{"formula": "Mn-Fe-Pt-Ni compound MnFe2PtNi4", "sg": "Amm2", "xc": "r2SCAN", "mean atomic volume [Å³ per atom]": 12.0}